Calculated properties

RPBE on r2SCAN geometries predicts that vacancy-mediated chromium diffusion in RhSi (rhodium silicide) (Pnma) (on Rh's site, paired with a vacancy of Rh, axes b < a < c) (remark: not checked against measurements; an upper bound; activation energies built on it missed their lab check) has an E_m along [010] of 2.66 eV, an upper-bound migration barrier for diffusion in the (001) plane of 2.82 eV, an upper limit on the migration energy for diffusion in all three dimensions of 3.16 eV and a highest transition-state energy among the impurity hops, referenced to the ground-state impurity–vacancy complex of 2.07 eV. optB88-vdW//rev-vdW-DF2 gives CH3CH(CH3)OH* → CH3C(CH3)OH* + H* on Mo(110) precovered with 1.7 C6H6/nm² (1.75 nm² cell) (remark: the same calculation in rev-vdW-DF2 missed its lab check on clean surfaces' barriers; the clean surface's cell may differ in width) a change in transition-state energy from the clean surface, with both energies relative to the gas of 0.20 eV. r2SCAN+rVV10 gives ZrO2 (polar orthorhombic, No. 29) doped with Sr and Ta on 6.25% and 12.5% of the cation sites respectively (stress-free, one quasi-random Zr26Ta4Sr2O64 cell, lowest unconstrained path found for polarization reversal in 32 formula units) a volume per cation site (TS) of 34.09 Å3 and a calculated energy band gap (at the transition state) of 4.06 eV. RPBE predicts that a single Zr adatom at a close-packed step of Ni(100) (remark: the adatom is metastable, as it's lower once it enters or rearranges the surface) has a distance to the nearest Ni atom at the step's foot of 2.48 Å, a q_Bader at the step foot of 1.25 e and an unsigned Hirshfeld atomic spin moment at the foot of the step of 0.30 Bohr magnetons. TASK on r2SCAN geometries gives heavily silicon-doped BAs (F-43m, 2.3×10²¹ dopant atoms/cm³ on 6.25% of the arsenic sites) (periodic array of neutral dopants, at the undoped r2SCAN lattice, no spin-orbit coupling) (remark: the same calculation in HSE06 missed its lab check) a calculated band-gap change ΔE_g for jellium hole doping of the pure host to the same carrier concentration of 0.039 eV, an optical mass of the pristine host at the same hole density with compensating jellium of 0.343 m0 and an unscreened plasmon energy of the undoped host at matched hole density in a homogeneous neutralizing background of 3.03 eV. r2SCAN with HSE06 band edges gives a chromium atom occupying an yttrium lattice site in trigonal yttrium oxyfluoride (with the pure elements as reservoirs) (remark: not checked against measurements) a formation energy for E_F in the middle of the band gap of 5.92 eV and a most stable charge state with the Fermi level at midgap of 0.00 e. r2SCAN gives SiC (F-43m) (in shear on (110) along [001], other stresses relaxed) a strain energy at 1.4% shear strain of 1.7 meV atom⁻¹, a strain energy at 3.5% shear strain of 10.4 meV atom⁻¹, a strain energy at 7% shear strain of 41.4 meV atom⁻¹, a strain energy at 10.5% shear strain of 93.0 meV atom⁻¹, a strain energy at 14% shear strain of 164.6 meV atom⁻¹ and a strain energy at 17.5% shear strain of 255.7 meV atom⁻¹. r2SCAN predicts that a Ga atom (neighbours O at 1.82, 1.84, 1.88 and 1.89 Å; nearest metal Zn at 3.11 Å; 2.24 Å from the defect) at interstitial H (charge +1; as a hydroxyl; nearest metals Ga at 2.2 Å, Zn at 2.4 Å, Zn at 2.4 Å, Zn at 2.5 Å and In at 2.7 Å) in a-InGaZnO4 obtained at a quenching rate of 3 K ps⁻¹ (remark: not checked against measurements; a learned potential made the glass; without the cell's charged background, about 0.2 eV higher per unit of positive charge; with the core hole its sign may differ) has a ΔE_B(Ga 1s, initial state) with respect to the pristine-film Ga average of 0.22 eV and a Ga 1s binding energy shift in the initial-state approximation, relative to the same atom without the defect of 0.44 eV. r2SCAN predicts that an O vacancy near the interface of HfO2/SiO2 on Si(001) (model 2) (1.6 Å into the amorphous SiO2 from interface 3, the second interface of SiO2 with HfO2, at a site bonded to 1 Hf + 2 Si) (remark: one site in one model; shallow levels aren't counted) has a stable charge state throughout the Si band gap of 0.00 e. r2SCAN with HSE06 band edges gives a platinum atom occupying a boron lattice site in Al7BN8 (Cm) (an ordered alloy) a zero-phonon line energy E_ZPL for capture of an electron by the defect with charge 0 of 2.61 eV, an E_rel (e⁻ capture at q = 0) of 0.65 eV, a ⟨ħω⟩ (e⁻ capture, initial q = 0) of 77 meV, a Huang–Rhys factor (lower bound) for electron capture in the 0 charge state of 8.4, a classical energy barrier to non-radiative electron capture by the defect in charge state 0 of 1.48 eV and a PL band width W(300 K) for electron capture by the 0 state of 0.55 eV. r2SCAN ΔSCF on HSE06 geometries gives an As atom (bonded to 3 Ga at 2.42 to 2.46 Å; 0.0 Å from the defect's centre; 0.7 Å into the GaAs from the interface) at an As dangling bond (backed by three Ga) (charge -1; 0.7 Å into the GaAs from the interface) in a stack of HfO2 on (110)-oriented GaAs (remark: atoms' shifts narrowly missed their lab check; one small model of the interface) an As 3d binding energy shift referenced to the average in the interior of defect-free GaAs of -0.74 eV. RPBE//r2SCAN+rVV10 predicts that the ligand transfer F* + GeCl4 → Cl* + GeFCl3, which hands Cl to a top Mg atom (originally bonded to 5 F) on (110) surface of MgF2 (1.58 nm² cell) (remark: not checked against measurements; the ligand ends on another atom) has an E_rxn, isolated reactants to isolated products of 0.62 eV. transition-state theory on r2SCAN+rVV10 gives the reaction O-Zr(C5H5)(NMe2)2* + H2O → O-Zr(C5H5)(NMe2)(OH)* + HNMe2 (co-reactant's ligand exchange; following O-H* + ZrCp(NMe2)3 → O-Zr(C5H5)(NMe2)2* + HNMe2; the grafted Zr is bonded to two O of the surface) on hydroxylated monoclinic HfO2(-111) with 2.3×10¹⁴ cm⁻² terminal and 2.3×10¹⁴ cm⁻² bridging OH groups (1.31 nm² cell) (remark: this method missed its lab check on barriers; a higher saddle may lie on the way; the barrier may be largely the molecule's release from another site) a log₁₀ of the rate of crossing the barrier from the gas, per free site, in s⁻¹, at p = 1 Torr and T = 300 °C of -5.1, a log₁₀ of the rate of crossing the barrier from the gas, per free site, in s⁻¹, at p = 1 Torr and T = 400 °C of -4.1, a common logarithm of the rate constant in s⁻¹ for the adsorbed reactant to cross the barrier at 100 °C of -14.5, a common logarithm of the rate constant in s⁻¹ for the adsorbed reactant to cross the barrier at 200 °C of -8.7, a common logarithm of the rate constant in s⁻¹ for the adsorbed reactant to cross the barrier at 300 °C of -5.0 and a common logarithm of the rate constant in s⁻¹ for the adsorbed reactant to cross the barrier at 400 °C of -2.4. r2SCAN gives Al on Ge's site next to Si on Ge's site in α-quartz GeO2 (P3121) (charge -1) (remark: such values missed their lab check) a ΔE_B(O 1s) w.r.t. perfect bulk (initial-state approx., 1 atom, 0.6 Å from defect center) of -2.28 eV, a ΔE_B(O 1s) w.r.t. perfect bulk (initial-state approx., 1 atom, 2.2 Å from defect center) of -1.95 eV, a ΔE_B(O 1s) w.r.t. perfect bulk (initial-state approx., 1 atom, 2.3 Å from defect center) of -0.94 eV, a ΔE_B(O 1s) w.r.t. perfect bulk (initial-state approx., 1 atom, 2.6 Å from defect center) of -0.91 eV, a ΔE_B(O 1s) w.r.t. perfect bulk (initial-state approx., 1 atom, 2.8 Å from defect center) of -1.90 eV and an initial-state O 1s core-level binding-energy shift relative to the perfect crystal (single atom 2.9 Å from the defect center, lower value of the 2 inequivalent sites at that distance) of -1.83 eV. r2SCAN ΔSCF on r2SCAN+rVV10 geometries predicts that an O atom (in C3H7O; bonded to C, and to Si of the surface) of reacted acetone (turned into C3H7O (with H from the slab, on Si)) on Si(111), with one H on each top Si atom (coverage 0.87 per nm²) (remark: other products may be lower) has an O 1s core ionization energy (relative to the vacuum level of the surface with no adsorbate, calibrated using one experimental peak) of 536.10 eV. r2SCAN+rVV10 gives the reaction Al-O + NH3 → Al-NH2 + H-O of one molecule with one Al-O bond in amorphous LaAlO3 (at one 1.79 Å bond picked as typical, with the attacked Al bonded to 4 O, and the leaving O to 2 Al and 1 La at angles of 93° and 126° to the bond) (remark: a learned potential made the glass; other bonds change too; the attacked bond doesn't fully break; includes a lasting rearrangement of the glass) a zero-point energy correction to the transition-state energy relative to the free gas and the empty glass of -0.03 eV and a zero-point energy correction to the reaction energy (relative to the free gas and the empty glass) of 0.05 eV. HSE06+rVV10 on r2SCAN+rVV10 geometries predicts that one Sc atom on free-standing pristine monolayer 1T-HfSe2 (remark: the same calculation in r2SCAN+rVV10 missed its lab check; may not be converged) has an E_bind at the most favourable binding site, free-atom reference, positive when bound of 3.56 eV and a transition-state energy relative to the isolated atom, for passage through the sheet of -1.05 eV. HSE06 ΔSCF on r2SCAN geometries predicts that the hydrogen interstitial paired with a zinc atom occupying a gallium lattice site in zinc-blende gallium phosphide (F-43m) (charge 0, atom: P with 1 H at 1.41 Å and 3 Ga at 2.36 Å, 1.4 Å from the defect) (remark: such values missed their lab check, which had only other elements; one k-point can split like atoms by about 0.3 eV) has a P 2p core-level shift (CLS) referenced to the ideal bulk crystal of 0.66 eV. PBEsol (partly with r2SCAN force constants) + T-matrix gives a lanthanum atom occupying a boron lattice site in zinc-blende boron phosphide (F-43m) (neutral, La relaxed off the site) (remark: not checked against measurements; from a small supercell, whose images affect the defect strongly; the force constants are rough) a lowest-lying phonon scattering resonance frequency, phase-shift derived, sharp or broad of 1.5 THz. HSE06 + one-dimensional multiphonon theory gives the hydrogen interstitial paired with a magnesium atom occupying a gallium lattice site in zinc-blende gallium arsenide (net spin 1 μB at charge -1 and 0 μB at charge -2, in a metastable form at charge -1) (remark: one charge is never the lowest (negative U); the pair isn't bound at some charges; depends on the cell's size; from an extrapolated curve; other routes probably dominate; such values missed their lab check badly, and real capture can be far faster) a σ_p(T = 300 K) for direct multiphonon capture of a hole at a defect of charge -2 of 5.3e-15 cm², a σ_p(T = 150 K) for direct multiphonon capture of a hole at a defect of charge -2 of 9.3e-16 cm², a σ_p(T = 450 K) for direct multiphonon capture of a hole at a defect of charge -2 of 1.6e-14 cm², a nonradiative hole capture coefficient at 300 K, direct multiphonon emission, for a centre initially in charge state -2 of 8.1e-08 cm³/s and an E_a(σ_p) near 300 K, q = -2 before capture of 0.07 eV. ωB97X-D3(BJ) gives the initial complex of AlH(CH3)2 with BBr3 on the gas-phase ligand-exchange pathway to AlH(CH3)Br + BBr2CH3 (singlet) a B–C distance (bond formed in the reaction) of 3.68 Å and a MBO(B–C) for the bond formed during the reaction of 0.00. HSE06 predicts that an As vacancy near the pseudomorphic Al0.25Ga0.75As/GaAs(001) interface (0.7 Å into the GaAs from interface 1, at a site bonded to 4 Ga) (remark: one site in one model; the defect moves or rebonds away from this site; not converged with the cell's size; this method missed its lab check) has an effective correlation energy U (negative for negative-U behavior), charge state -1 of 0.62 eV and an effective correlation energy U (negative for negative-U behavior), charge state -2 of -0.48 eV. DD-r2SCAN predicts that a vanadium atom occupying a silicon lattice site in sinoite (disilicon dinitride oxide) (net spin 1 μB at charge 0 and 2 μB at charge -1) (remark: such values missed their lab check) has a vertical emission energy for radiative electron capture at charge state 0 of 3.28 eV, a vertical excitation energy from the defect level to the CBM, initial charge state -1 of 5.31 eV, an E_em^vert (h⁺ capture, initial q = -1) of 2.73 eV and a vertical absorption energy for exciting a valence band electron to the defect at charge 0 of 4.77 eV. HSE06 on r2SCAN+rVV10 geometries gives a freestanding Hf0.5Zr0.5O2 membrane with (100) faces and 8 cation layers, derived from the tetragonal P42/nmc polymorph (indexed on a 3.6 × 3.6 × 5.2 Å cell, Hf and Zr in alternate planes, with 1 × (3 O replaced by 2 N) on each face per 37 Å² cell) (remark: not checked against measurements; it may have no barrier to the lower form; only metastable; the k-mesh can miss a band edge) a bulk-referenced EA on the higher-vacuum-level side of the slab of 1.14 eV and an electron affinity measured from the bulk E_C to the lower of the two surface vacuum levels of 0.90 eV. PBEsol predicts that atomic site-swapping disorder in Al3Ti (titanium trialuminide) (I4/mmm) (D022 structure, long-range order parameter 0.00, where 1 is ordered and 0 random, begun with parallel moments) (remark: a cell changed shape, which a film might not allow; relaxed without spin) has a typical Ti–Ti nearest-neighbor distance of 2.80 Å, a typical nearest-neighbor distance from Ti to Al of 2.75 Å and a typical Al–Al nearest-neighbor distance of 2.78 Å. r2SCAN gives a Ga dangling bond (backed by three N) with added O near the interface of Al2O3 on Al0.25Ga0.75N(0001) (0.8 Å into the Al0.25Ga0.75N from interface 1, the Ga face, (0001), of Al0.25Ga0.75N against Al2O3) (remark: one site in one model; the site was built around H, so may be tight; a lower structure may be missing; the passivant also bonds to other atoms; not checked against measurements) a reaction energy ΔE of passivation by atom exchange with O2 molecules, for a Fermi level in the middle of the Al0.25Ga0.75N band gap (ΔE < 0 if exothermic) of -1.68 eV and a passivation reaction energy (negative if exothermic) from H2O, releasing H2 (Fermi level at mid-gap of Al0.25Ga0.75N) of 0.81 eV. LAK with a full core hole on r2SCAN geometries gives an O atom (neighbours Zn at 1.88 Å (which has 4 O), Zn at 1.97 Å (4 O), In at 2.09 Å (5 O)) in amorphous In-Ga-Zn-O (In:Ga:Zn = 3:1:1) (defect-free, quenched sample 6, 1 eV broadening, energy scale calibrated to ZnO's measured peak) (remark: such values missed their lab check; a learned potential made the glass) a rising-edge energy at 0.25 Mb in the O K-edge absorption spectrum of 530.82 eV, an intensity-weighted mean energy of the O K-edge absorption (528–548 eV) of 538.28 eV, an O K-edge XANES peak energy (peak 1 of 3) of 532.8 eV, an O K-edge absorption peak energy (2nd of 3 peaks) of 536.8 eV and an energy of the 3rd of 3 peaks in the O K-edge XAS spectrum of 540.5 eV. DD-PBE0 gives Cl_O in amorphous In-Ga-Zn-O (In:Ga:Zn = 3:2:1) (at an O site originally bonded to Ga at 1.88 Å, Ga at 1.89 Å, In at 2.25 Å, In at 2.29 Å) (remark: a learned potential made the glass; not checked against measurements; one site in one model; includes a lasting rearrangement of the glass) a Fermi level, counted upwards from the conduction band minimum, at which the ion takes two electrons and parts into a neutral O vacancy and a distant ion (charge +1) of 0.37 eV. harmonic transition-state theory on rev-vdW-DF2 gives the reaction Ir(cyclo[C(CH2CH2)CHCHCHCH])* → Ir* + cyclo[C(CH2CH2)CHCHCHCH]* on Ir(100) (remark: this method missed its lab check on barriers; the surface itself rearranges; the barrier may be far too high, as the path may not begin at the reactant's lowest pose; only an estimate, as no saddle converged) a log₁₀(k_−1/s⁻¹), reverse step, per site with θ = 1 for each reacting adsorbate, T = 300 °C of 6.1. r2SCAN+rVV10 + transition-state theory with a kT/h prefactor predicts that a regular Si-N bond near the interface of nitrided SiO2 on the polar faces of 4H-SiC (1.6 Å into the amorphous SiO2 from interface 1, the Si face, (0001), of 4H-SiC against nitrided SiO2, total charge 0, reaction: Si-N + HF → Si-F + H-N) (remark: one path at one site in one model; may include a change elsewhere in the stack; not checked against measurements) has a log₁₀ of the forward reaction rate (s⁻¹) including zero-point energy at 125 °C of -0.7, a log₁₀ of the forward reaction rate (s⁻¹) including zero-point energy at 400 °C of 5.1, a decadic logarithm of the ZPVE-corrected rate constant of the reverse reaction in s⁻¹ at 125 °C of -1.6 and a decadic logarithm of the ZPVE-corrected rate constant of the reverse reaction in s⁻¹ at 400 °C of 4.5. PBEsol gives O in an interstitial site at the (11-22) twin boundary of WC-structured TaN (one solute atom per 0.84 nm²) (remark: not checked against measurements) an E_seg,min (bulk interstitial reference in TaN, negative = bound) of -3.88 eV. r2SCAN on HSE06 geometries gives a lithium atom occupying a gallium lattice site paired with an iron atom occupying a gallium lattice site in wurtzite gallium nitride (charge 0, spin 5/2, about C1 symmetry, nucleus: Ga with 4 N at 1.94 to 1.95 Å, 3.21 Å from the atom with the most spin) (remark: the ground state is unsure; may be spin-contaminated; the isotropic part lacks core polarization; in a test radical the isotropic part was over 25% off the all-electron value) an A_iso(⁶⁹Ga) of 18.8 MHz and an anisotropic part (A∥ − a_iso)/2 of the ⁶⁹Ga hyperfine interaction of 2.03 MHz.